Computed values

AlCoO$_{3}$ in No. 148 | r2SCANh | computed lowest direct bandgap 3.72 eV | ρ$_{calc}$ 5.27 g/cm³ | E$_{hull}$ (compound itself excluded from the hull) 40 meV atom⁻¹
TaY$_{2}$S$_{5}$ in No. 58 | r2SCAN+rVV10 | ρ$_{calc}$ 5.42 g/cm³ | E$_{hull}$ (compound itself excluded from the hull) 88 meV atom⁻¹ | E$_{coh}$ per atom 5.93 eV atom⁻¹
GeTcO$_{4}$ in No. 14 | HSE06 hybrid DFT | computed lowest direct bandgap 2.55 eV
(20$\bar{2}$5) Zr$_{3}$KF$_{13}$ surface in No. 166 | r2SCAN+rVV10 | surface energy 0.38 J m⁻²
SnCr$_{2}$Te$_{5}$ in No. 11 | HSE06+D3 | E$_{f}$ -0.41 eV atom⁻¹
Ti$_{2}$Cu$_{3}$TlTe$_{5}$ in No. 63, double counting: fixed, bands: r2scan, kelvin: 600 | r2SCAN+DMFT at 600 K with a fixed double counting | magnetic-ion contribution to the states at the poorer edge of the DMFT gap (0 if there is no gap or a wide band sets it) 0.00 %
SnAlGaMgAs$_{4}$ in No. 7 | HSE06 hybrid DFT | computed band gap 1.42 eV
Ni$_{4}$Si$_{3}$ in No. 63 | r2SCAN meta-GGA | E$_{f}$ -0.42 eV atom⁻¹
AgSbTeSe in No. 156 | r2SCAN+rVV10 | E$_{f}$ -0.12 eV atom⁻¹
GdIBr in No. 186 | r2SCAN+rVV10 | maximum atomic magnetic moment μ$_{max}$ 7.35 Bohr magnetons | J$_{s}$ 0.00 T | energetic preference for ferromagnetism over the lowest-lying alternative ordering -1 meV per magnetic atom
NaCu2VO4 in I-42m | r2SCAN+U+rVV10 | elastic shear modulus 22 GPa | Young's modulus (Y) 62 GPa
Ir$_{2}$CaO$_{5}$ in No. 136 | r2SCAN meta-GGA | maximum atomic magnetic moment μ$_{max}$ 0.40 Bohr magnetons | J$_{s}$ 0.22 T | modulus of the electron spin polarization P(E$_{F}$) 35 % | energetic preference for ferromagnetism over the lowest-lying alternative ordering 4 meV per magnetic atom
Ge$_{2}$WO$_{5}$ in No. 5 | r2SCAN meta-GGA | ρ$_{calc}$ 5.25 g/cm³ | E$_{hull}$ (compound itself excluded from the hull) 132 meV atom⁻¹ | E$_{coh}$ per atom 5.46 eV atom⁻¹
In$_{2}$Zn$_{3}$N$_{4}$ in No. 166 | r2SCAN meta-GGA | volume per atom 14.2 Å³/atom
PdCuO$_{2}$ in No. 141 | r2SCAN+U | ρ$_{calc}$ 7.18 g/cm³
NiZnLa$_{2}$S$_{6}$ in No. 1 | r2SCAN+rVV10 | ρ$_{calc}$ 4.72 g/cm³ | E$_{hull}$ (compound itself excluded from the hull) 82 meV atom⁻¹ | E$_{coh}$ per atom 4.88 eV atom⁻¹ | DOS(E$_{F}$) 0.11 per eV per atom
AuRu$_{3}$Sc in No. 57 | r2SCAN meta-GGA | ρ$_{calc}$ 11.63 g/cm³ | E$_{hull}$ (compound itself excluded from the hull) 161 meV atom⁻¹ | E$_{coh}$ per atom 5.50 eV atom⁻¹ | DOS(E$_{F}$) 0.81 per eV per atom
Cu5TeS4 in P1 | r2SCAN meta-GGA | net spin moment 0.00 μB per atom
TiTa3C in P4/nmm | r2SCAN meta-GGA | net spin moment 0.00 μB per atom
Co4Ni4Pt in I4/mmm | r2SCAN meta-GGA | elastic shear modulus 101 GPa | Young's modulus (Y) 264 GPa
NbYSrBaO$_{6}$ in No. 216 | HSE06 hybrid DFT | computed lowest direct bandgap 4.51 eV
PO$_{2}$F in No. 19 | HSE06 hybrid DFT | computed lowest direct bandgap 7.79 eV
Ag$_{2}$TeO$_{3}$ in No. 14 | G0W0@r2SCAN | computed direct–fundamental quasiparticle gap difference (G₀W₀, electron–hole interaction neglected) 0.18 eV
Ni$_{4}$CoMn$_{3}$ in No. 12 | r2SCAN meta-GGA | elastic shear modulus 61 GPa | Young's modulus (Y) 161 GPa